Relaxed structures from a DFT study of these cases:
- a Si vacancy with added 3 H near the interface of amorphous SiO2 on amorphous InGaZnO4
- a Si vacancy near the interface of amorphous SiO2 on amorphous InGaZnO4

They can include metastable forms and reference structures, such as a clean host or a free molecule. Learned potentials proposed many of the starting structures, and made any amorphous part.

A periodic cell (Ga20H3In20O150Si34Zn20, charge -1), relaxed in r2SCAN:
247
Lattice="11 0 0 0 11 0 0 0 26.3236" pbc="T T T"
O 6.907 4.572 0.02
O 4.396 7.276 0.014
O 4.835 10.33 0.013
O 7.72 10.033 0.114
O 9.865 0.627 0.257
O 6.77 1.913 0.459
Zn 0.536 5.794 0.501
Zn 8.877 2.154 0.611
O 1.619 7.494 0.581
Ga 6.346 0.162 0.742
O 2.17 2.515 0.699
O 4.686 3.789 0.671
O 9.655 6.088 0.902
O 2.211 10.463 0.865
O 6.814 7.549 1.099
O 10.149 9.145 1.068
In 5.618 5.83 1.236
In 8.825 7.671 1.791
Zn 2.923 3.935 1.927
Ga 0.968 8.78 1.928
O 9.015 3.333 2.101
In 1.943 1.065 2.227
O 1.02 4.774 2.151
O 6.057 10.728 2.485
O 4.051 5.419 2.679
Zn 4.59 9.395 2.736
Ga 10.648 3.663 2.833
O 2.708 8.517 2.883
O 5.889 2.76 3.135
O 10.92 7.577 3.108
O 0.375 2.031 3.212
O 6.682 5.572 3.215
O 0.754 10.306 3.167
O 3.062 2.597 3.449
Zn 7.809 2.681 3.424
O 3.541 10.969 3.417
O 8.178 8.634 3.478
Ga 5.324 4.408 3.696
Zn 0.756 5.959 3.839
Zn 3.569 6.999 3.782
Zn 7.541 10.377 3.774
O 8.551 0.973 4.115
In 5.132 1.123 4.102
Zn 6.791 7.282 4.218
Ga 2.242 9.91 4.216
O 5.099 8.207 4.283
O 10.35 4.595 4.453
In 10.623 0.661 4.598
In 9.801 8.183 4.834
O 2.316 6.165 4.996
Ga 2.601 2.202 5.191
O 6.357 10.844 5.312
O 1.716 0.584 5.444
O 7.324 3.17 5.375
O 4.812 4.664 5.443
O 8.269 6.876 5.404
In 8.367 4.907 5.637
O 9.952 10.017 5.721
O 2.504 9.031 5.751
O 4.303 1.9 5.918
Zn 5.292 9.25 6.037
O 10.123 1.976 6.207
Zn 10.966 3.766 6.201
O 0.079 7.185 6.193
In 7.986 1.222 6.292
O 1.931 3.559 6.301
Ga 3.186 5.01 6.308
Ga 1.846 7.532 6.551
Ga 5.644 3.476 6.688
O 6.331 8.016 7.167
O 9.699 4.89 7.257
In 2.174 10.517 7.34
O 6.284 1.896 7.489
O 6.846 4.765 7.492
O 2.967 6.397 7.471
O 4.311 10.179 7.473
Ga 10.174 6.65 7.734
Zn 10.013 9.932 7.673
Ga 4.731 0.947 7.779
O 4.11 3.982 7.884
O 8.007 10.7 7.951
Zn 10.557 1.771 8.175
Zn 5.848 6.48 8.222
O 9.242 8.182 8.161
Ga 7.516 8.89 8.225
O 0.394 0.057 8.33
O 1.619 8.636 8.265
O 2.951 1.317 8.353
O 8.679 2.188 8.437
Ga 2.542 3.117 8.481
O 0.696 3.265 8.81
Ga 7.916 3.865 8.769
O 0.47 6.165 8.944
Ga 7.314 1.049 9.345
O 4.475 7.688 9.382
In 2.388 6.996 9.474
O 5.454 0.566 9.56
Ga 10.816 4.629 9.741
O 8.972 4.93 9.837
In 4.836 9.64 9.92
O 6.761 2.941 9.969
O 6.268 5.709 10.021
O 6.941 8.937 9.981
Zn 1 9.596 9.984
Zn 5.031 3.977 10.162
O 3.152 3.153 10.317
O 2.858 10.234 10.617
O 3.536 5.716 10.752
O 10.401 10.274 10.752
In 2.822 1.216 10.909
O 8.053 0.503 11.017
Ga 4.995 6.85 11.009
Ga 7.875 5.945 11.125
O 9.124 7.288 11.241
O 1.444 7.989 11.192
In 8.592 9.332 11.263
O 9.654 2.629 11.39
O 0.537 4.965 11.407
Ga 10.302 0.916 11.618
Zn 2.43 4.444 11.665
In 7.618 2.573 11.9
O 1.056 1.563 11.958
O 4.545 8.57 11.974
O 5.267 3.577 12.173
O 6.435 6.886 12.258
In 10.969 6.976 12.346
O 7.827 4.616 12.493
Zn 10.383 3.906 12.626
In 2.6 8.811 12.834
O 6.123 1.222 12.879
O 3.551 1.619 12.949
Si 4.984 2.315 13.17
O 9.74 0.15 13.274
O 10.078 8.607 13.358
O 7.291 9.364 13.396
In 6.085 5.117 13.525
O 4.268 6.092 13.521
Ga 5.678 8.205 13.463
O 2.334 4.253 13.613
Zn 7.681 0.316 13.698
O 10.239 5.543 13.681
O 1.857 6.947 13.744
O 1.267 10.176 13.701
H 8.027 8.848 13.79
In 1.698 2.086 13.928
Si 10.678 9.967 13.96
O 8.151 2.152 14.151
O 10.761 2.794 14.239
Si 2.837 5.716 14.186
O 4.211 8.995 14.517
O 5.245 3.198 14.573
O 6.333 6.979 14.901
Si 9.369 2.664 15.072
Si 9.944 5.499 15.255
H 4.788 3.158 15.431
H 5.549 6.911 15.469
O 8.985 4.185 15.566
O 10.305 10.146 15.557
O 2.501 1.762 15.748
O 3.177 5.613 15.796
O 9.311 6.866 15.776
O 0.309 5.215 16.1
Si 4.239 9.514 16.062
O 5.431 10.618 16.14
O 9.653 1.648 16.314
Zn 7.722 6.751 16.515
O 7.894 10.759 16.511
Si 9.497 0.058 16.598
O 2.908 10.257 16.608
Si 2.592 0.821 17.023
O 4.661 8.268 17.009
O 4.467 3.734 17.127
Si 6.492 0.159 17.224
Si 3.418 4.99 17.258
O 6.288 1.766 17.395
O 6.426 6.332 17.63
Si 0.587 5.243 17.672
O 1.264 0.896 17.937
O 2.011 4.485 17.886
O 3.798 1.341 18.012
Si 4.954 2.462 18.03
Si 5.191 7.194 18.12
O 9.967 10.709 18.102
O 0.694 6.789 18.183
O 3.99 6.101 18.29
O 10.442 4.496 18.54
O 6.336 10.466 18.681
Si 0.02 0.637 18.913
O 10.198 1.974 19.294
O 5.658 8.033 19.442
O 5.316 2.984 19.51
O 2.587 8.132 19.534
Si 1.189 7.308 19.621
Si 10.308 3.489 19.801
Si 5.778 9.589 19.922
O 0.134 8.316 20.338
O 0.518 10.926 20.261
O 4.26 9.954 20.377
O 3.101 3.913 20.539
O 1.427 6.03 20.568
O 0.612 3.564 20.737
O 9.022 3.915 20.699
Si 4.681 3.776 20.761
O 5.263 5.285 20.879
Si 3.288 8.757 20.865
Si 1.772 4.576 21.151
Si 0.59 9.627 21.202
O 6.665 9.824 21.24
O 4.025 7.581 21.708
O 2.102 9.397 21.749
O 4.946 2.962 22.119
Si 5.023 6.362 22.069
Si 8.789 3.879 22.301
O 6.487 6.934 22.375
O 10.695 9.859 22.494
O 7.516 2.955 22.63
O 1.92 4.773 22.742
O 8.889 8.011 22.784
Si 6.686 10.33 22.804
O 8.535 5.369 22.937
O 5.998 0.784 22.979
O 10.15 3.368 22.996
Si 6.078 2.382 23.111
O 8.263 10.577 23.106
Si 7.861 6.838 23.184
O 4.401 5.541 23.34
Si 9.399 9.461 23.331
O 6.046 9.267 23.811
Si 2.959 5.053 23.945
O 5.755 2.867 24.613
Si 10.597 3.424 24.561
O 0.775 2.339 24.774
O 3.019 3.661 24.777
O 2.461 6.319 24.834
O 7.612 6.887 24.787
O 9.768 9.434 24.894
O 3.009 0.898 25.113
O 10.957 4.92 25.111
O 2.912 9.057 25.141
O 9.166 3.18 25.323
Si 2.271 2.346 25.415
In 8.723 5.251 25.648
In 6.21 8.431 25.647
Si 2.861 7.558 25.82
Si 3.223 10.475 25.918
Si 5.962 3.241 26.182
Si 9.408 10.146 26.317

A periodic cell (Ga20H3In20O150Si34Zn20, charge -1), relaxed in r2SCAN:
247
Lattice="11 0 0 0 11 0 0 0 26.3236" pbc="T T T"
O 6.921 4.564 0.034
O 4.402 7.269 0.021
Si 9.418 10.137 -0.001
O 4.838 10.318 0.018
O 7.729 10.025 0.117
O 9.877 0.614 0.282
O 6.774 1.905 0.456
Zn 0.541 5.783 0.503
Zn 8.88 2.142 0.604
O 1.625 7.481 0.589
Ga 6.351 0.152 0.737
O 2.18 2.5 0.706
O 4.695 3.786 0.673
O 9.658 6.072 0.909
O 2.217 10.447 0.872
O 6.815 7.549 1.104
O 10.154 9.128 1.073
In 5.625 5.827 1.234
In 8.826 7.657 1.793
Zn 2.938 3.921 1.922
Ga 0.97 8.765 1.933
O 9.032 3.308 2.107
In 1.95 1.047 2.231
O 1.034 4.762 2.156
O 6.058 10.721 2.482
O 4.058 5.412 2.681
Zn 4.592 9.381 2.729
Ga 10.663 3.646 2.832
O 2.709 8.5 2.892
O 5.897 2.751 3.129
O 10.926 7.565 3.121
O 0.403 2.025 3.238
O 6.694 5.564 3.218
O 0.76 10.292 3.178
Zn 7.817 2.65 3.414
O 3.543 10.949 3.428
O 3.084 2.58 3.452
O 8.183 8.616 3.485
Ga 5.333 4.399 3.689
Zn 0.771 5.95 3.841
Zn 3.574 6.985 3.79
Zn 7.539 10.359 3.767
O 8.563 0.947 4.11
In 5.131 1.116 4.092
Zn 6.794 7.271 4.228
Ga 2.248 9.884 4.226
O 5.102 8.198 4.284
O 10.362 4.582 4.45
In 10.63 0.64 4.602
In 9.801 8.169 4.846
O 2.324 6.157 5.015
Ga 2.602 2.188 5.187
O 6.355 10.837 5.306
O 7.333 3.136 5.364
O 4.818 4.658 5.436
O 8.272 6.853 5.414
O 1.726 0.569 5.455
In 8.385 4.877 5.607
O 9.947 10.005 5.736
O 2.501 9.011 5.769
O 4.307 1.894 5.922
Zn 5.279 9.254 6.03
O 10.133 1.961 6.205
Zn 10.975 3.749 6.196
O 0.078 7.181 6.213
In 7.993 1.195 6.287
O 1.939 3.541 6.311
Ga 3.194 5.001 6.315
Ga 1.842 7.519 6.588
Ga 5.648 3.442 6.659
O 6.319 8.007 7.149
O 9.708 4.871 7.244
In 2.166 10.507 7.348
O 6.867 4.728 7.442
O 6.288 1.871 7.491
O 2.924 6.353 7.517
O 4.304 10.183 7.473
Ga 10.163 6.631 7.743
Zn 10.004 9.913 7.692
Ga 4.718 0.949 7.778
O 4.122 3.973 7.864
O 7.985 10.677 7.959
Zn 5.897 6.415 8.11
Zn 10.562 1.765 8.18
O 9.22 8.163 8.161
Ga 7.496 8.871 8.233
O 0.388 0.046 8.334
O 1.618 8.636 8.295
O 2.944 1.319 8.384
O 8.68 2.168 8.421
Ga 2.545 3.126 8.461
Ga 7.922 3.846 8.743
O 0.703 3.26 8.827
O 0.464 6.164 8.963
Ga 7.293 1.044 9.328
O 4.423 7.716 9.338
In 2.37 7.005 9.527
O 5.415 0.587 9.574
Ga 10.799 4.62 9.74
O 8.96 4.947 9.789
O 6.263 5.691 9.917
In 4.816 9.657 9.938
O 6.77 2.935 9.955
O 6.9 8.902 9.986
Zn 0.995 9.616 10.015
Zn 5.073 3.974 10.198
O 3.18 3.211 10.306
O 2.864 10.245 10.678
O 10.38 10.294 10.748
In 2.877 1.245 10.902
Ga 5.1 6.918 10.874
O 7.991 0.486 11
O 3.547 5.804 10.962
Ga 7.886 5.939 11.096
O 9.115 7.306 11.227
O 1.434 8.008 11.224
In 8.565 9.353 11.278
O 9.652 2.618 11.358
O 0.469 4.976 11.421
Ga 10.34 0.933 11.624
Zn 2.309 4.381 11.629
O 1.09 1.581 11.924
In 7.616 2.535 11.89
O 4.586 8.537 11.999
O 5.36 3.645 12.203
O 6.43 6.811 12.172
O 7.935 4.591 12.449
In 10.94 7.006 12.371
H 3.913 5.882 12.482
Zn 10.212 3.975 12.639
O 6.096 1.245 12.905
O 3.552 1.747 12.933
In 2.63 8.841 12.85
Si 5.004 2.389 13.193
O 9.737 0.18 13.268
O 10.046 8.639 13.358
O 7.305 9.372 13.374
O 4.161 5.951 13.457
Ga 5.72 8.153 13.511
O 2.213 4.253 13.608
In 6.25 5.152 13.616
Zn 7.644 0.32 13.75
O 10.217 5.599 13.729
O 1.255 10.194 13.678
O 1.829 6.963 13.767
H 8.046 8.865 13.773
In 1.658 2.089 13.92
Si 10.668 9.992 13.956
O 8.124 2.158 14.162
O 10.717 2.8 14.193
Si 2.696 5.678 14.243
O 4.198 8.979 14.514
O 5.266 3.284 14.583
O 6.353 6.902 14.75
Si 9.354 2.673 15.071
Si 9.93 5.528 15.311
H 4.873 3.235 15.476
O 8.973 4.192 15.559
O 10.311 10.166 15.552
O 2.47 1.765 15.731
O 3.183 5.598 15.783
O 9.323 6.857 15.912
O 0.327 5.193 16.1
Si 4.244 9.503 16.061
O 5.433 10.623 16.11
O 9.654 1.657 16.308
Zn 7.552 6.864 16.251
O 7.892 10.766 16.49
Si 9.494 0.067 16.597
O 2.907 10.264 16.581
Si 2.583 0.82 17.005
O 4.491 3.732 17.105
O 4.671 8.316 17.055
Si 6.485 0.149 17.212
Si 3.457 5 17.257
O 6.288 1.759 17.386
Si 0.612 5.24 17.674
O 6.561 6.435 17.689
O 1.26 0.891 17.929
O 2.049 4.5 17.885
O 3.791 1.35 17.987
Si 4.958 2.457 18.02
Si 5.26 7.213 18.105
O 9.958 10.714 18.1
O 0.718 6.785 18.182
O 4.061 6.104 18.259
O 10.48 4.479 18.545
O 6.326 10.462 18.671
Si 0.021 0.632 18.911
O 10.202 1.967 19.303
O 5.31 2.981 19.5
O 5.634 8.037 19.478
O 2.597 8.118 19.546
Si 1.197 7.301 19.626
Si 10.324 3.482 19.805
Si 5.772 9.592 19.923
O 0.139 8.306 20.342
O 0.525 10.914 20.253
O 4.259 9.966 20.396
O 3.106 3.911 20.545
O 1.422 6.019 20.574
O 9.038 3.918 20.703
O 0.623 3.546 20.751
Si 4.687 3.774 20.757
O 5.268 5.281 20.883
Si 3.298 8.754 20.871
Si 1.776 4.568 21.157
Si 0.597 9.619 21.199
O 6.668 9.845 21.238
O 4.025 7.58 21.73
O 2.104 9.39 21.753
O 4.959 2.956 22.113
Si 5.027 6.36 22.07
Si 8.8 3.877 22.301
O 6.492 6.928 22.384
O 10.697 9.859 22.49
O 7.527 2.951 22.63
O 1.925 4.764 22.75
O 8.896 8.007 22.794
Si 6.69 10.331 22.805
O 6.007 0.785 23.002
O 10.159 3.363 23
O 8.544 5.363 22.952
Si 6.088 2.384 23.11
O 8.267 10.572 23.117
Si 7.867 6.834 23.187
O 4.408 5.533 23.345
Si 9.407 9.46 23.333
O 6.048 9.266 23.811
Si 2.969 5.042 23.947
O 5.766 2.88 24.611
Si 10.604 3.415 24.563
O 0.778 2.328 24.784
O 3.026 3.648 24.782
O 2.468 6.302 24.847
O 7.619 6.883 24.792
O 9.783 9.435 24.896
O 3.011 0.884 25.119
O 10.962 4.91 25.118
O 2.913 9.043 25.146
O 9.172 3.171 25.324
Si 2.276 2.334 25.418
In 8.732 5.245 25.641
In 6.216 8.422 25.642
Si 2.866 7.545 25.825
Si 3.226 10.461 25.921
Si 5.971 3.239 26.181

A periodic cell (Ga20H3In20O150Si34Zn20, charge +2, net moment 1 μB), relaxed in r2SCAN:
247
Lattice="11 0 0 0 11 0 0 0 26.3236" pbc="T T T"
O 4.79 10.277 0.032
Si 9.345 10.09 0.09
O 7.652 9.966 0.179
O 6.749 1.886 0.434
O 9.796 0.548 0.476
O 1.581 7.467 0.522
Zn 8.863 2.142 0.615
O 4.665 3.735 0.582
Zn 0.473 5.781 0.586
Ga 6.3 0.146 0.734
O 2.18 2.505 0.745
O 2.14 10.419 0.83
In 5.424 5.787 0.918
O 9.569 6.01 1.013
O 6.666 7.458 1.137
O 10.037 9.02 1.129
In 8.652 7.581 1.88
Ga 0.932 8.729 1.885
Zn 3.014 3.881 1.983
In 1.894 1.004 2.201
O 9.059 3.244 2.187
O 1.074 4.737 2.209
O 6.039 10.787 2.499
O 4.311 5.414 2.678
Zn 4.609 9.39 2.718
O 2.719 8.465 2.844
Ga 10.697 3.623 2.877
O 10.964 7.499 3.086
O 0.727 10.252 3.148
O 5.997 2.855 3.186
O 0.469 2.033 3.354
Zn 7.851 2.494 3.442
O 3.5 10.945 3.366
O 3.151 2.556 3.469
Zn 3.673 6.994 3.74
O 8.158 8.557 3.656
Ga 5.546 4.522 3.802
Zn 7.406 10.3 3.847
O 7.007 5.637 3.924
Zn 0.797 5.924 3.88
In 5.026 1.224 4.026
O 8.537 0.85 4.228
Ga 2.238 9.838 4.157
O 5.129 8.238 4.289
O 10.366 4.536 4.524
In 10.621 0.626 4.652
In 9.948 8.196 4.779
O 2.404 6.157 4.937
Zn 6.837 7.424 4.855
Ga 2.536 2.212 5.175
O 6.184 10.914 5.294
O 1.712 0.578 5.431
In 8.394 4.936 5.37
O 4.759 4.603 5.473
O 7.257 3.171 5.615
O 2.617 9.031 5.731
O 10.445 9.883 5.784
O 8.581 6.962 5.852
O 4.233 1.894 5.952
Zn 5.047 9.348 5.984
O 0.166 7.038 6.114
In 7.871 1.231 6.343
O 10.064 1.878 6.309
O 1.857 3.557 6.318
Ga 3.139 4.988 6.269
Zn 10.834 3.679 6.356
Ga 1.88 7.525 6.487
Ga 5.622 3.515 6.759
O 6.206 7.985 6.973
O 9.398 4.797 7.318
In 1.98 10.508 7.265
O 2.985 6.383 7.443
Ga 9.931 6.661 7.481
O 4.235 10.186 7.582
O 8.065 10.589 7.64
Ga 4.494 1.012 7.702
O 6.133 1.851 7.659
O 6.539 4.902 7.736
Zn 9.948 9.877 7.655
O 4.001 3.894 7.941
Ga 7.463 8.865 7.984
O 1.55 8.649 8.202
O 2.721 1.269 8.287
Zn 10.332 1.68 8.307
Zn 5.571 6.586 8.254
O 9.168 8.155 8.299
Ga 2.33 3.071 8.394
O 0.277 0.015 8.477
O 8.494 2.262 8.487
Ga 7.931 4.045 8.646
O 0.483 3.289 8.714
O 0.284 6.199 8.782
Ga 6.911 1.416 9.418
In 2.201 6.96 9.369
O 4.303 7.652 9.398
Ga 10.707 4.706 9.648
O 5.045 0.738 9.74
O 6.776 9.052 9.711
In 4.713 9.646 9.709
Zn 4.811 4.01 9.892
Zn 0.825 9.621 9.926
O 6.649 3.219 10.045
O 8.877 4.974 9.966
O 2.948 3.092 10.216
O 6.201 6.048 10.44
O 3.348 5.625 10.603
O 2.802 10.14 10.762
O 10.232 10.245 10.85
O 7.826 0.677 10.857
In 3.004 1.163 10.851
Ga 4.681 6.797 11.121
O 1.316 8.03 11.093
In 8.265 9.581 11.052
Ga 7.859 5.93 11.212
O 0.443 5.024 11.321
O 9.701 2.603 11.507
Zn 2.275 4.301 11.55
Ga 10.377 0.891 11.69
O 8.809 7.433 11.735
O 1.136 1.472 11.908
In 7.677 2.727 11.92
O 4.646 8.475 11.947
O 4.875 3.614 12.058
In 0.053 6.949 12.33
H 4.6 4.493 12.449
O 7.573 4.744 12.649
In 2.596 8.967 12.647
Zn 10.674 3.825 12.677
O 6.17 1.498 12.836
O 3.584 1.503 13.028
O 7.281 9.656 13.092
Si 4.907 2.397 13.179
O 4.446 5.888 13.155
O 9.814 0.102 13.347
O 2.309 4.325 13.469
O 2.073 7.025 13.518
Ga 5.683 8.744 13.455
O 10.226 5.538 13.65
Zn 7.68 0.405 13.732
Zn 8.463 7.93 13.741
O 10.344 8.479 13.658
O 1.319 10.289 13.777
Si 2.967 5.726 13.947
In 1.664 1.578 13.958
In 6.276 5.327 14.14
O 6.647 7.349 14.105
Si 10.742 9.979 14.094
O 8.254 2.161 14.152
O 10.897 2.733 14.27
O 4.141 9.286 14.392
O 5.209 3.353 14.521
Si 9.487 2.612 15.082
Si 9.886 5.47 15.216
H 4.801 3.281 15.421
O 3.381 5.659 15.543
O 8.926 6.779 15.487
O 9.067 4.122 15.577
O 10.382 10.134 15.675
O 2.377 1.75 15.827
Si 4.208 9.656 15.988
O 0.21 5.526 16.112
O 5.448 10.696 16.079
H 8.292 6.817 16.222
O 9.756 1.636 16.343
O 6.245 5.506 16.325
O 7.923 10.829 16.417
O 2.888 10.293 16.639
Si 9.522 0.068 16.666
O 4.651 8.332 16.811
O 4.382 3.658 16.969
Si 3.512 5.044 17.037
O 6.654 6.617 16.989
Si 2.536 0.835 17.122
Si 6.53 0.22 17.163
O 6.277 1.815 17.324
O 2.08 4.74 17.704
Si 0.591 5.383 17.665
Si 5.29 7.303 17.849
O 3.79 1.352 18.042
Si 4.934 2.481 17.972
O 4.298 6.065 18.041
O 1.246 0.848 18.082
O 9.91 10.716 18.184
O 0.593 6.893 18.251
O 10.545 4.476 18.493
O 6.442 10.513 18.608
Si 10.952 0.65 19.022
O 5.961 8.004 19.129
O 10.115 2.004 19.293
O 5.336 3.107 19.39
O 2.626 7.994 19.539
Si 1.159 7.313 19.696
Si 10.348 3.512 19.788
Si 5.929 9.535 19.79
O 4.377 9.806 20.137
O 0.194 8.374 20.433
O 0.387 10.991 20.413
O 3.148 4.021 20.456
O 1.312 5.982 20.582
O 0.688 3.465 20.676
Si 4.722 3.829 20.697
O 9.123 4.045 20.716
Si 3.368 8.728 20.789
O 5.345 5.315 20.865
Si 1.781 4.541 21.118
O 6.737 9.721 21.159
Si 0.668 9.676 21.294
O 2.247 9.507 21.643
O 4.128 7.6 21.669
O 4.984 2.951 22.016
Si 5.076 6.356 22.08
Si 8.843 3.924 22.311
O 6.53 6.922 22.436
O 7.553 3.001 22.568
O 1.929 4.682 22.709
O 10.891 9.773 22.681
Si 6.799 10.314 22.706
O 6.105 0.774 22.8
O 8.959 8.004 22.841
Si 6.126 2.367 23.002
O 10.188 3.382 23.02
O 8.577 5.377 23.037
O 8.387 10.57 22.96
Si 7.908 6.857 23.241
O 4.393 5.524 23.314
Si 9.482 9.461 23.368
O 6.171 9.317 23.787
Si 2.94 5.04 23.906
O 5.767 2.787 24.528
Si 10.597 3.412 24.595
O 2.388 6.341 24.709
O 0.767 2.327 24.837
O 2.996 3.685 24.805
O 7.633 6.919 24.846
O 9.713 9.486 24.955
O 3.02 0.912 25.145
O 2.849 9.076 25.077
O 10.932 4.906 25.184
O 9.159 3.145 25.339
Si 2.274 2.356 25.448
In 6.214 8.448 25.624
In 8.731 5.241 25.653
Si 2.776 7.562 25.706
Si 3.179 10.46 25.902
Si 5.957 3.182 26.09
O 4.334 7.267 26.172
O 6.877 4.535 26.264

A periodic cell (Ga20H3In20O150Si34Zn20, charge +5, net moment 2 μB), relaxed in r2SCAN:
247
Lattice="11 0 0 0 11 0 0 0 26.3236" pbc="T T T"
Si 9.364 10.104 0.026
O 4.79 10.311 0.025
O 7.668 10.002 0.122
O 9.855 0.561 0.359
O 6.794 1.934 0.451
Zn 8.933 2.147 0.453
Zn 0.49 5.837 0.472
O 1.58 7.525 0.476
O 4.686 3.754 0.592
Ga 6.324 0.184 0.681
O 2.189 2.536 0.702
O 2.136 10.441 0.793
In 5.429 5.818 0.875
O 9.589 6.068 0.922
O 6.645 7.504 1.112
O 10.045 9.075 1.109
In 8.649 7.617 1.791
Ga 0.94 8.795 1.811
Zn 3.047 3.907 1.929
O 9.152 3.319 1.986
In 1.939 1.041 2.149
O 1.128 4.795 2.11
O 6.062 10.849 2.453
Zn 4.632 9.452 2.62
Ga 10.759 3.667 2.749
O 4.329 5.458 2.665
O 2.738 8.523 2.783
O 10.987 7.565 3.025
Zn 7.881 2.524 3.103
O 0.744 10.282 3.139
O 6.048 2.913 3.204
O 3.525 0.001 3.335
O 0.524 2.092 3.284
O 3.2 2.619 3.465
Zn 3.712 7.069 3.645
O 8.16 8.572 3.578
Zn 0.837 5.992 3.712
Zn 7.488 10.348 3.724
Ga 5.556 4.571 3.788
O 7.011 5.689 3.887
O 8.557 0.973 4.033
In 5.073 1.264 3.989
Ga 2.283 9.862 4.107
O 5.139 8.324 4.224
O 10.405 4.602 4.397
In 10.633 0.658 4.514
In 9.966 8.256 4.693
Zn 6.86 7.493 4.756
O 2.387 6.262 4.867
Ga 2.56 2.188 5.142
O 6.305 10.969 5.228
In 8.433 4.967 5.258
O 1.689 0.577 5.408
O 4.777 4.632 5.484
O 7.289 3.254 5.707
O 2.663 9.087 5.706
O 9.984 10.036 5.671
O 8.648 6.977 5.799
O 4.243 1.868 5.928
Zn 5.102 9.47 5.894
Ga 3.087 5.019 6.046
In 7.936 1.253 6.143
Zn 10.874 3.704 6.149
O 0.221 7.259 6.118
O 10.143 1.909 6.175
O 1.906 3.586 6.292
Ga 1.975 7.565 6.481
Ga 5.677 3.548 6.774
O 6.215 8.051 6.834
O 9.509 4.822 7.22
In 2.034 10.537 7.244
O 3.171 6.332 7.374
Ga 9.941 6.725 7.368
O 6.199 1.791 7.614
Zn 9.866 9.929 7.573
O 4.296 10.254 7.56
Ga 4.482 1.105 7.716
O 6.555 4.998 7.721
Zn 5.287 6.562 7.769
O 7.928 10.688 7.811
Ga 7.41 8.837 7.976
O 4.176 3.675 8.056
Zn 10.542 1.71 8.155
O 1.75 8.637 8.191
O 2.661 1.302 8.278
O 8.696 2.271 8.307
O 9.146 8.198 8.258
Ga 2.421 3.122 8.408
Ga 8.021 4.04 8.44
O 0.264 10.931 8.407
O 0.396 6.255 8.671
O 0.604 3.297 8.783
Ga 7.33 1.184 9.033
O 4.467 7.621 9.316
In 2.279 6.98 9.38
Ga 10.789 4.785 9.506
In 4.678 9.722 9.639
O 6.727 8.893 9.721
O 4.843 0.855 9.784
O 6.918 3.158 9.841
O 8.945 5.029 9.768
Zn 0.807 9.545 9.841
Zn 5.025 3.18 9.881
O 3.063 3.151 10.331
O 7.554 0.454 10.728
O 2.675 10.118 10.697
In 2.949 1.146 10.887
O 10.252 10.067 10.92
O 3.302 6.038 10.972
Ga 4.853 6.999 11.022
In 8.279 9.452 10.966
Ga 7.996 5.825 11.096
O 1.203 7.945 11.07
O 9.731 2.132 11.273
O 0.44 4.948 11.298
Zn 2.426 4.477 11.532
In 7.736 2.359 11.649
O 6.23 5.97 11.576
O 8.883 7.338 11.631
Ga 10.541 0.588 11.865
O 4.636 8.704 11.899
O 1.152 1.544 12.074
O 5.714 2.846 12.113
Zn 10.893 3.337 12.141
O 8.078 4.433 12.438
In 0.007 6.847 12.373
In 2.502 8.844 12.538
O 3.619 1.489 13.006
H 8.852 4.736 13.018
O 7.3 9.372 13.115
Ga 5.476 9.705 13.243
Si 5.126 1.972 13.391
In 6.12 4.667 13.428
O 5.907 0.518 13.523
O 2.471 4.27 13.482
O 1.931 6.91 13.548
Zn 8.296 7.765 13.536
O 9.808 10.91 13.498
O 9.948 5.483 13.704
O 4.452 6.082 13.725
O 1.231 9.964 13.724
O 10.174 8.236 13.816
O 8.247 2.033 13.915
Zn 7.834 0.108 14.046
In 1.915 2.168 14.017
O 10.85 2.868 14.05
Si 2.823 5.709 14.149
Si 10.725 9.713 14.21
H 4.774 6.797 14.297
O 4.1 9.253 14.416
O 5.334 3.083 14.547
O 7.309 6.349 14.456
Si 9.528 2.4 14.807
Si 9.593 5.491 15.244
O 9.015 3.888 15.594
O 8.218 6.34 15.643
O 2.963 5.679 15.741
O 10.348 9.911 15.792
O 2.114 2.206 15.983
Si 3.993 9.746 15.982
O 9.841 1.488 16.084
O 10.818 5.744 16.208
O 5.397 10.501 16.246
O 2.744 10.688 16.318
O 7.883 10.877 16.323
H 8.45 3.789 16.378
Si 9.513 10.989 16.643
O 3.912 8.449 16.952
Si 2.43 1.103 17.093
O 4.364 3.853 17.129
Si 6.489 0.224 17.178
Si 3.27 5.02 17.186
O 6.225 1.824 17.268
O 1.791 4.612 17.731
Si 0.418 5.471 17.693
O 3.742 1.469 17.988
Si 4.925 2.573 17.956
O 1.197 0.907 18.106
O 3.913 6.169 18.155
O 0.782 6.97 18.216
O 9.813 10.857 18.2
Si 4.152 7.728 18.357
O 10.263 4.717 18.52
O 6.532 10.592 18.658
Si 10.883 0.786 19.022
O 8.527 8.088 19.027
O 5.503 8.203 19.103
O 10.095 2.178 19.222
O 5.388 3.085 19.414
O 2.877 8.194 19.468
O 8.543 7.04 19.621
Si 1.334 7.397 19.652
Si 10.21 3.68 19.787
Si 5.906 9.664 19.82
O 0.381 8.483 20.314
O 4.415 10.121 20.327
O 0.279 0.111 20.422
O 3.104 3.853 20.404
O 1.698 6.141 20.543
O 0.582 3.773 20.593
Si 4.696 3.823 20.68
O 8.971 4.088 20.732
O 5.123 5.391 20.81
Si 3.477 8.984 20.957
Si 1.846 4.602 21.068
O 6.78 9.684 21.153
Si 0.644 9.793 21.26
O 2.223 9.665 21.635
O 4.136 7.747 21.725
O 5.005 3.033 22.039
Si 5.037 6.411 22.067
Si 8.803 3.927 22.34
O 6.534 6.896 22.332
O 7.558 2.967 22.632
O 10.849 9.75 22.621
O 6.071 0.774 22.739
O 1.967 4.72 22.656
Si 6.784 10.32 22.695
O 8.931 7.997 22.785
O 10.214 3.418 22.934
Si 6.109 2.36 23.012
O 8.363 10.572 22.992
O 8.543 5.373 23.085
Si 7.87 6.867 23.21
O 4.389 5.611 23.326
Si 9.453 9.439 23.344
O 6.112 9.316 23.74
Si 2.937 5.087 23.889
O 5.737 2.732 24.547
Si 10.624 3.452 24.512
O 2.358 6.387 24.673
O 0.786 2.363 24.774
O 3.006 3.735 24.785
O 7.578 6.959 24.807
O 9.727 9.427 24.921
O 2.865 9.117 25.028
O 3.029 0.945 25.11
O 10.95 4.941 25.106
O 9.165 3.19 25.22
Si 2.284 2.392 25.404
In 8.73 5.268 25.586
In 6.189 8.478 25.593
Si 2.775 7.605 25.663
Si 3.184 10.494 25.864
Si 5.969 3.202 26.081
O 4.323 7.292 26.138
O 6.874 4.567 26.206
